compound, space group, theory, result
CsSH, I4/m, r²SCAN+rVV10, elastic constant C11 34.8 GPa; elastic constant C12 7.4 GPa; elastic constant C13 10.9 GPa; elastic constant C33 37.9 GPa; elastic constant C44 12.0 GPa; elastic constant C66 9.1 GPa
CaMgGa6, Pmm2, r2SCAN, elastic constant C11 104 GPa; elastic constant C12 49.3 GPa; elastic constant C13 36.0 GPa; elastic constant C22 86.8 GPa; elastic constant C23 26.0 GPa; elastic constant C33 86.6 GPa
monoclinic CoMnP2O8, P2_1/m, r²SCAN+U, elastic constant C46 9.5 GPa
monoclinic IrSb3S6, P2_1/m, r²SCAN+rVV10, elastic constant C11 64.6 GPa; elastic constant C12 18.3 GPa; elastic constant C13 22.2 GPa; elastic constant C22 134 GPa; elastic constant C23 30.1 GPa; elastic constant C33 38.1 GPa
orthorhombic Ir2CoY2, Immm, r2SCAN, elastic constant C11 211 GPa; elastic constant C12 128 GPa; elastic constant C13 85.9 GPa; elastic constant C22 225 GPa; elastic constant C23 84.9 GPa; elastic constant C33 205 GPa
triclinic FeSb4O12, P1, r²SCAN+U, elastic constant C45 -4.8 GPa; elastic constant C46 -2.9 GPa; elastic constant C56 3.8 GPa
orthorhombic RbVO5P, P2_12_12_1, r²SCAN+U, elastic constant C44 24.5 GPa; elastic constant C55 20.8 GPa; elastic constant C66 21.1 GPa
orthorhombic Mo3V, Immm, r2SCAN, elastic constant C11 470 GPa; elastic constant C12 152 GPa; elastic constant C13 148 GPa; elastic constant C22 397 GPa; elastic constant C23 222 GPa; elastic constant C33 394 GPa